Within optB86b-vdW, Si3CO8 (C2/m) (at 4 GPa) is found to have a calculated minimum vertical band gap of 3.233 eV.